Calculated properties

Compound, Space group, Case, Functional, Remark, Result
"OH-terminated m-HfO2(-111) (terminal OH: 2.3 nm⁻², bridging OH: 2.3 nm⁻²)", -, "surface O atom (bonded to 3 Hf, and to Zn of the adsorbate; 1.4 Å below the adsorbate-free surface's top heavy atom) beside intact adsorbed ZnMe2, coverage 0.76 per nm²", PBEsol ΔSCF on r2SCAN+rVV10 geometries, "its lab check passed, but had no case like this", "O 1s binding energy (referenced to the vacuum level of the adsorbate-free surface, calibrated to one measured line) 535.09 eV; E_B(O 1s) − E_B(substrate O 1s) -0.25 eV"
Mo, Im-3m, "Ti_Mo–P_Mo defect pair, 108-site supercell, 4.46 Å apart, on lattice sites 4.46 Å apart, sharing 2 host neighbours", r²SCAN, -, excess relaxation volume of the pair over the two separated defects combined 0.0 Å³; maximum displacement d_max of the host atoms 0.02 angstrom; partial charge on titanium from Bader analysis 1.22 e; nearest Ti–Mo separation 2.74 angstrom; displacement of Ti from the ideal lattice site 0.00 angstrom; partial charge on phosphorus from Bader analysis -1.02 e
"H2* on SiCl-precovered Ni-terminated δ-Ni2Si(100) (cell axes ordered b < a < c, 5.7 SiCl per nm²)", -, 1.05 nm² cell, RPBE//rev-vdW-DF2, the same calculation in rev-vdW-DF2 missed its lab check on clean surfaces, adsorption energy E_ads (negative = bound) -0.05 eV; change in adsorption energy relative to the clean surface (positive = weaker binding) 0.32 eV
amorphous InZnO_x (In/Zn = 2/1), -, "O atom (bonded to 3 In and 1 Zn; 3.09 Å from the defect) at interstitial H (charge -1; as H on metal; nearest metals In at 1.9 Å, In at 2.0 Å, Zn at 2.9 Å, In at 3.1 Å and In at 3.1 Å)", HSE06 on r2SCAN geometries, such values missed their lab check; a learned potential made the glass; usually not the lowest form at this charge, ¹⁷O C_Q -2.16 MHz
amorphous In-Ga-Zn oxide (In:Ga:Zn = 2:1:1), -, "Ga atom (with a share of the trapped electrons; neighbours O at 1.94, 2.04 and 2.04 Å; H at 1.73 Å; nearest metal In at 2.66 Å; 1.53 Å from the defect) at an O vacancy holding one H (charge -1; as H on metal; the missing O was bonded to 1 In, 1 Ga and 1 Zn; nearest metals Ga at 1.5 Å, In at 1.9 Å, Zn at 2.4 Å, Ga at 3.4 Å and Ga at 3.6 Å)", LAK ΔSCF on r2SCAN geometries, "not checked against measurements; a learned potential made the glass; it may ionize in a larger cell; metals trap two of the electrons, and in HSE06 such forms are almost never as stable as charge +1; without the cell's charged background, about 0.2 eV higher per unit of positive charge", "Ga 2p chemical shift in binding energy, referenced to the average of all Ga sites in the defect-free film -0.47 eV"
diffusion of subsurface N toward the Al/Ir-terminated IrAl(110) surface, -, "the most weakly bound atom of an adsorbed layer of 5.9 N atoms/nm² (3 per cell), with the others left on the surface, from its most stable site up to 2.15 Å deep to that on the surface", rev-vdW-DF2, "not checked against measurements; the layer reconstructs the surface, and other reconstructions may be lower; a lower route may have been missed; the saddle leads to a state with another adatom moved", overall activation barrier E_a (not ZPE-corrected) 0.68 eV; ΔZPE‡ -0.01 eV; pre-exponential factor at 300 °C 6.5e+12 s⁻¹
bare m-ZrO2(-111) surface, -, "C atom (bonded to 3 H and N; C-N 1.46 Å) of intact adsorbed Zr(NMe2)4, coverage 0.75 per nm²", r2SCAN+rVV10, "at best metastable, as a reacted form is lower", minimum bond distance r_min(C–H) 1.10 angstrom; d_max(C–H) 1.11 angstrom; height relative to the topmost heavy atom of the surface before adsorption 1.3 angstrom
bare Ir(111) slab, -, "O atom (in C5O5W; bonded to C; O-C 1.14 Å; one of 3 alike) of the adsorbed product of the step W(CO)6 → W(CO)5* + CO*, coverage 0.98 per nm²", r2SCAN+rVV10, the product may have lower forms, height relative to the topmost heavy atom of the surface before adsorption 3.6 angstrom
bare (10-10) face of GaN, -, "C atom (bonded to 3 H and N; one of 2 alike) of intact adsorbed SiMe3(NMe2), coverage 1.01 per nm²", r2SCAN ΔSCF on r2SCAN+rVV10 geometries, "not checked against measurements; at best metastable, as a reacted form is lower", "C 1s BE shift referenced to C attached to 3 H and one N in TMSDMA vapor -0.20 eV; C 1s XPS binding energy shift due to initial-state effects, relative to C attached to 3 H and N in N-(trimethylsilyl)dimethylamine (TMSDMA) vapor 1.35 eV; final-state contribution to the C 1s core-level shift relative to C bonded to 3 H and N in gas-phase SiMe3(NMe2) -1.55 eV"
"fluorinated m-ZrO2(-111), F areal density 18.0 × 10¹⁴ cm⁻²", -, "reaction Zr* + 4 F* + 2 HI(g) → Zr vacancy + ZrF2I2(g) + 2 HF(g) at a top Zr atom (originally bonded to 6 F; already out on the surface, 6.4 Å from its lattice site), in a rebuilt form of the surface, 1.33 nm² cell", HSE06-D3(BJ)//r2SCAN+rVV10, "r2SCAN+rVV10 missed its lab check on which materials etch; the surface has many rebuilt forms, and lower ones may exist; the surface is metastable, as it has a lower form", "overall reaction energy, normalized per atom removed 2.90 eV"
α-Al2O3, -, "(Va_O + Zn_Al) complex, charge +2, spin 1/2, about C1 symmetry, nucleus: O with 3 Al at 1.84 to 2.03 Å and 1 Zn at 2.01 Å, 2.55 Å from the atom with the most spin", HSE06, -, isotropic part of the ¹⁷O hyperfine tensor -27.5 MHz; ¹⁷O anisotropic HFCC A_aniso (A∥ = A_iso + 2A_aniso) -29.0 MHz; Voronoi spin population of the atom 0.169 electrons; PAW-sphere s spin population of the atom 0.005 electrons; local p-channel spin population (PAW-sphere projection) 0.149 electrons
"ZnO with 4.17% cation-site Y doping compensated by 2.08% cation-site vacancies in the layered-hexagonal (h-BN-type) phase, layers held planar", -, "stress-free, one quasi-random Zn45Y2O48 cell", r²SCAN, not checked against measurements, energy above the wurtzite phase 122.1 meV per formula unit
amorphous InZnO_x (In/Zn = 1/3), -, "In atom (bonded to 6 O; 3.87 Å from the defect) at interstitial H (charge -1; as a hydroxyl; nearest metals Zn at 2.5 Å, Zn at 2.6 Å, Zn at 2.7 Å, Zn at 2.7 Å and Zn at 2.8 Å)", LAK on r2SCAN geometries, "such values missed their lab check, which had only other elements; a learned potential made the glass; it may ionize in a larger cell; metals trap two of the electrons, and in HSE06 such forms are almost never as stable as charge +1; includes a lasting rearrangement of the glass", ¹¹⁵In nuclear quadrupole coupling constant (C_Q) 136 MHz
vacancy on an O site near the interface of SiO2 with polar-face 4H-SiC (structure model 3), -, "5.3 Å into the amorphous SiO2 from interface 1, the Si face, (0001), of 4H-SiC against SiO2, at a site bonded to 2 Si", HSE06, one site in one model; one charge is only metastable; this method missed its lab check, "trap energy E_T − E_V for the +1/0 transition, with E_V of 4H-SiC -0.04 eV; +1/0 transition level below the CBM of 4H-SiC 3.17 eV; E_t − E_v (+1/0), a-SiO2 2.64 eV; (+1/0) charge transition level below the CBM of amorphous SiO2 4.84 eV"
ZnInGaO4, R3m, "B on In's site, ordered model, charge +3, 1 unpaired electron, B relaxed off the site, no free-carrier scattering, 1e20 defects/cm³", PBEsol (partly with r2SCAN force constants) + T-matrix and Boltzmann transport, "the same calculation in r2SCAN missed its lab check on dopants that give free carriers; the defect's scattering is probably a little low; leaves out scattering by the defect's spin or reorientation; the real, disordered material conducts heat much less well", average phonon-defect scattering rate at 0.5 THz 0.28 ns⁻¹; average phonon-defect scattering rate at 1 THz 4.5 ns⁻¹; average phonon-defect scattering rate at 1.5 THz 22 ns⁻¹; average phonon-defect scattering rate at 2 THz 110 ns⁻¹; average phonon-defect scattering rate at 3 THz 120 ns⁻¹; average phonon-defect scattering rate at 4 THz 140 ns⁻¹
bare RuAl(110), -, "ordered monolayer of the carboxylic acid C11H5F17O2 (R-COOH → RCOO* + ½ H2, R = 1H,1H,2H,2H-perfluorodecyl), 2.28 molecules per nm², 2 per cell", optB88-vdW on rev-vdW-DF2 geometries, not checked against measurements; r2SCAN+rVV10's magnetism here may be an artefact; noisy by about 0.05 eV, substrate workfunction (WF) before SAM deposition 4.93 eV
gaseous Y(NH2)(NEtMe)2, -, name: amidobis(ethylmethylamido)yttrium, ωB97M-V//ωB97X-D3(BJ), not checked against measurements, vertical ionization potential 7.38 eV; IP_ad (cation rearranges during geometry optimization) 6.74 eV; EA_ad 0.23 eV; anion vertical electron detachment energy (VEDE) 0.50 eV
TiN(100) surface without adsorbates, -, "one impact of a neutral 15 eV Ar atom, incident along the normal, on a line that passes 1.08 Å from N at the top and 1.12 Å from Ti 0.2 Å below the top, slab at 0 K, depths below the host's highest atom, negative above it", r2SCAN molecular dynamics, "one trajectory, not a mean", instantaneous depth of the bombarding particle 1.3 fs into the trajectory -3.94 angstrom; instantaneous depth of the bombarding particle 8.9 fs into the trajectory -3.29 angstrom; instantaneous depth of the bombarding particle 16.6 fs into the trajectory -2.64 angstrom; instantaneous depth of the bombarding particle 24.4 fs into the trajectory -1.99 angstrom; instantaneous depth of the bombarding particle 33.3 fs into the trajectory -1.36 angstrom; instantaneous depth of the bombarding particle 38 fs into the trajectory -1.14 angstrom
α-cristobalite SiO2(101) slab bearing 4.9 single silanols (≡Si-OH) per square nanometer of surface, -, "band of the Si-O stretch of O bonded to Hf and Si (mixed with the symmetric Hf-O stretch of O bonded to Hf and Si; the higher in wavenumber of 2 such; one mode per cell) at the reacting site after the step Hf-O-H* + SiH3(NiPr2) → Hf-O-SiH3* + HNiPr2 (earlier: HfCl4 binds at O-H and loses Cl as HCl, then H2O replaces the grafted group's Cl with OH, releasing HCl (three times)), 1.6 nm² cell", PBEsol, not checked against measurements; the product may have lower forms, "infrared intensity I_⊥ (per cell, field perpendicular to the surface plane) 0.5 km/mol"
Os2Al3, I4/mmm, "free-standing (101) slab, 1.27 nm thick,, 21 atomic layers, both faces Al-terminated and cut 0.59 Å above the next Al layer, 300 K, current along [1-1-1]", r²SCAN, "not checked against measurements; magnetic here, unlike the bulk, perhaps spuriously; functionals differ widely on its moments", ballistic conductance normalised to width 3.50 G₀/nm; ballistic conductance per unit cross-sectional area 0.213 ×10¹⁵ S/m²; Sharvin conductance per unit area relative to the bulk value 0.709; σ/σ_bulk (same constant τ) 0.542; relative contribution of the majority spin channel to the total ballistic conductance 51 %
amorphous InZnO_x (In/Zn = 5/1), -, "In atom (bonded to 5 O; 3.03 Å from the defect) at interstitial H (charge -1; as a hydroxyl; nearest metals Zn at 2.3 Å, Zn at 2.6 Å, In at 2.7 Å, In at 2.7 Å and In at 3.0 Å)", LAK on r2SCAN geometries, "such values missed their lab check, which had only other elements; a learned potential made the glass; it may ionize in a larger cell; metals trap two of the electrons, and in HSE06 such forms are almost never as stable as charge +1; includes a lasting rearrangement of the glass", ¹¹⁵In nuclear quadrupole coupling constant (C_Q) 307 MHz
amorphous In-Ga-Zn-O (In:Ga:Zn = 1:1:2), -, "In atom (neighbours O at 2.11, 2.16 and 2.18 Å; H at 2.05 Å; nearest metal Zn at 2.78 Å; 1.63 Å from the defect) with the most spin in its sphere at an O vacancy holding one H (charge 0; as H on metal; the missing O was bonded to 1 In, 1 Ga and 2 Zn; nearest metals In at 1.6 Å, Zn at 2.3 Å, Zn at 2.4 Å, Ga at 2.4 Å and Ga at 3.5 Å)", LAK on r2SCAN geometries, not checked against measurements; a learned potential made the glass; the isotropic part lacks core polarization; this form is never the stable one in HSE06, isotropic ¹¹⁵In HFCC 3897 MHz; smallest-magnitude eigenvalue of the In-115 hyperfine matrix 3813 MHz; intermediate-magnitude principal value of the ¹¹⁵In hyperfine tensor 3827 MHz; largest-magnitude principal value of the ¹¹⁵In hyperfine tensor 4051 MHz
HfO2 with an interfacial layer of SiO2 on Si0.5Ge0.5(001) strained to match silicon, -, "O atom (bonded to 2 Si at 1.64 Å with an angle of 151°; 1.6 Å from the defect's centre; at the Si0.5Ge0.5/SiO2 interface at the channel's lower face) at a Si dangling bond (backed by one Ge, one O and one Si) (charge 0; spin moment 1 μB; 0.4 Å into the Si0.5Ge0.5 from the Si0.5Ge0.5/SiO2 interface at the channel's lower face) in a stack", r2SCAN ΔSCF on HSE06 geometries, atoms' shifts narrowly missed their lab check; one small model of the interface; the alloy is an ordered stand-in; the mean of any spin-split line, "E_B(O 1s, with defect) − E_B(O 1s, same atom without defect) -0.13 eV"
amorphous InGaO_x (In/Ga = 1/1), -, "Ga atom (bonded to 4 O; 2.82 Å from the defect) at an O vacancy holding one H (charge +1; as H on metal; the missing O was bonded to 1 In and 2 Ga; nearest metals Ga at 1.9 Å, In at 2.3 Å, Ga at 2.8 Å, In at 3.5 Å and In at 3.6 Å)", LAK on r2SCAN geometries, such values missed their lab check; a learned potential made the glass, NQCC C_Q for Ga-71 23.0 MHz